{"formula": "pristine Pt(111) compared to a-SiO2 with a surface OH density of 4.1 per nm²", "case": "initial uptake of RuO4 with no inhibitor, precursor at 10 Pa", "xc": "transition-state theory on r²SCAN+rVV10 (no better than guessing on published processes)", "remark": "this method missed its lab check on sticking probabilities; first steps on ideal surfaces, not a film's selectivity; one patch of a glass that a learned potential made; the limits are for a further step that takes 1 s or no time; the slab has a lower form; this approach missed its lab check on selectivity; uptake on Pt(111) may be too high", "lower bound on the orders of magnitude by which uptake is faster on Pt(111) than on SiO2 at 150 °C": 11.3, "lower bound on the orders of magnitude by which uptake is faster on Pt(111) than on SiO2 at 250 °C": 10.0, "lower bound on the orders of magnitude by which uptake is faster on Pt(111) than on SiO2 at 350 °C": 9.1, "upper limit of log10 of the uptake rate on Pt(111) over that on SiO2 at 150 °C": 23.4, "upper limit of log10 of the uptake rate on Pt(111) over that on SiO2 at 250 °C": 22.0, "upper limit of log10 of the uptake rate on Pt(111) over that on SiO2 at 350 °C": 21.1}